First-principles data

compound; symmetry; functional; E_f [eV atom⁻¹]
Mg4HgI8; C2/m; r2SCAN+rVV10; -1.1